Simulation summary

OFR2 predicts that Cu2GaNi3 (space group #65) (remark: doubtful: it includes the strain energy of another functional's geometry) has a formation energy from the elements of -0.17 eV per atom.
PBEsol predicts that MgCd6SeTe6 (space group R3m) has a C13 of 28.03 GPa, a C33 of 67.21 GPa, a C44 of 12.19 GPa and a VRH Poisson's ratio of 0.347.
r2SCAN predicts that a neutral Ta-on-Nb antisite in TiTaNb (space group P3m1) (27-atom cell) has a density of states within about 0.4 eV of the Fermi energy of 1.358 states/eV per atom.
HSE06 predicts that Bi substituting for Te in AgHg2InTe4 (space group I-42m) (1 in 16) (remark: doubtful: the moment doesn't fit the electron count, so bands are partly filled on this k-mesh) has a calculated highest occupied to lowest unoccupied eigenvalue gap of 0.000 eV, a total spin magnetic moment of the cell of 0.753 Bohr magnetons and a maximum local spin moment of 0.164 Bohr magnetons.